Task: estimate the HSE06 hybrid DFT result for double perovskite Ca2GaNbO6.
Answer: computed minimum vertical gap between the valence and conduction bands 5.49 eV and computed electronic band gap E_g with SOC included 5.35 eV

Q: What does HSE06 hybrid DFT give for the barium copper iron fluoride Ba2Cu2FeF11 (P32)?
A: The computed minimum vertical gap between the valence and conduction bands is 4.84 eV.